crystal & space group & functional & remark & result \\
\hline
BeCdSe2 & I-42d, tetragonal & PET-OMAD-S (machine-learned potential) & - & stiffness matrix element C44 37.80 GPa; νH 0.304; polycrystalline longitudinal sound velocity 4.313 km s⁻¹; S-wave velocity of the polycrystalline material 2.289 km s⁻¹; Debye characteristic temperature from elastic data 273.1 K \\
CaCu2Au3 & P6/mmm, hexagonal & PET-OMAD-S (machine-learned potential) & - & stiffness matrix element C44 43.44 GPa; νH 0.332; polycrystalline longitudinal sound velocity 3.822 km s⁻¹; S-wave velocity of the polycrystalline material 1.916 km s⁻¹; Debye characteristic temperature from elastic data 244.2 K \\
Ti3Ni2Au3 & P-62m, hexagonal & MACE-MPA-0 (machine-learned potential) & - & stiffness matrix element C44 47.37 GPa; νH 0.338; polycrystalline longitudinal sound velocity 4.276 km s⁻¹; S-wave velocity of the polycrystalline material 2.116 km s⁻¹; Debye characteristic temperature from elastic data 283.3 K \\
Ga7P3As3Sb & R3m & MACE-MPA-0 (machine-learned potential) & - & stiffness matrix element C44 32.04 GPa; νH 0.278; Vickers hardness predicted by an empirical model 5.320 GPa; polycrystalline longitudinal sound velocity 4.914 km s⁻¹; S-wave velocity of the polycrystalline material 2.725 km s⁻¹; Debye characteristic temperature from elastic data 316.9 K \\
Cd3HgZn2Te6 & P3m1, trigonal & Stillinger-Weber (force field) & - & stiffness matrix element C44 15.60 GPa; νH 0.321; polycrystalline longitudinal sound velocity 3.399 km s⁻¹; S-wave velocity of the polycrystalline material 1.746 km s⁻¹; Debye characteristic temperature from elastic data 183.5 K \\
Ta4GaInC2 & P-6m2 & PET-OMat-S (machine-learned potential) & - & stiffness matrix element C44 121.7 GPa; νH 0.259; polycrystalline longitudinal sound velocity 4.957 km s⁻¹; S-wave velocity of the polycrystalline material 2.828 km s⁻¹; Debye characteristic temperature from elastic data 378.4 K \\
Ni2AgZn & P4/mmm, tetragonal & MACE-MPA-0 (machine-learned potential) & doubtful: it relaxed to a cell whose proportions differ from the given one's by over 8% & stiffness matrix element C44 83.80 GPa; νH 0.336; polycrystalline longitudinal sound velocity 4.596 km s⁻¹; S-wave velocity of the polycrystalline material 2.287 km s⁻¹; Debye characteristic temperature from elastic data 323.2 K \\
Cd2Hg2ZnTe5 & R3m, rhombohedral & PBEsol & - & stiffness matrix element C44 13.36 GPa; νH 0.342; polycrystalline longitudinal sound velocity 3.065 km s⁻¹; S-wave velocity of the polycrystalline material 1.501 km s⁻¹; Debye characteristic temperature from elastic data 156.5 K \\
TaNiSi4 & R-3m, rhombohedral & PET-OMAD-S (machine-learned potential) & - & stiffness matrix element C44 91.02 GPa; νH 0.322; polycrystalline longitudinal sound velocity 5.968 km s⁻¹; S-wave velocity of the polycrystalline material 3.059 km s⁻¹; Debye characteristic temperature from elastic data 417.0 K \\
Ga2Al2BN5 & R3m & PET-OMAD-S (machine-learned potential) & - & stiffness matrix element C44 95.47 GPa; νH 0.319; Vickers hardness predicted by an empirical model 12.83 GPa; polycrystalline longitudinal sound velocity 8.358 km s⁻¹; S-wave velocity of the polycrystalline material 4.307 km s⁻¹; Debye characteristic temperature from elastic data 667.8 K \\
Cd6S3SeTe2 & P3m1 & PBEsol & - & stiffness matrix element C44 12.84 GPa; νH 0.364; polycrystalline longitudinal sound velocity 3.611 km s⁻¹; S-wave velocity of the polycrystalline material 1.668 km s⁻¹; Debye characteristic temperature from elastic data 183.7 K \\
Ag2Zn5Al & I4/mmm, tetragonal & MACE-MPA-0 (machine-learned potential) & - & stiffness matrix element C44 14.31 GPa; νH 0.396; polycrystalline longitudinal sound velocity 3.533 km s⁻¹; S-wave velocity of the polycrystalline material 1.465 km s⁻¹; Debye characteristic temperature from elastic data 197.5 K \\
KTaSe2 & P-6m2, hexagonal & PET-OMat-S+D3(BJ) (machine-learned potential) & - & stiffness matrix element C44 42.73 GPa; νH 0.236; polycrystalline longitudinal sound velocity 4.309 km s⁻¹; S-wave velocity of the polycrystalline material 2.532 km s⁻¹; Debye characteristic temperature from elastic data 298.3 K \\
Mo2CuRh & I4/mmm, tetragonal & MACE-MPA-0 (machine-learned potential) & - & stiffness matrix element C44 127.4 GPa; νH 0.355 \\
Y2LuAlO6 & R-3, rhombohedral & SevenNet-l3i5+D3(BJ) (machine-learned potential) & - & stiffness matrix element C44 49.26 GPa; νH 0.296; polycrystalline longitudinal sound velocity 5.940 km s⁻¹; S-wave velocity of the polycrystalline material 3.195 km s⁻¹; Debye characteristic temperature from elastic data 463.2 K \\
LiSnGaF6 & P312, trigonal & PET-MAD-S 1.6 (machine-learned potential) & - & stiffness matrix element C44 34.39 GPa; νH 0.327; polycrystalline longitudinal sound velocity 4.696 km s⁻¹; S-wave velocity of the polycrystalline material 2.383 km s⁻¹; Debye characteristic temperature from elastic data 336.5 K \\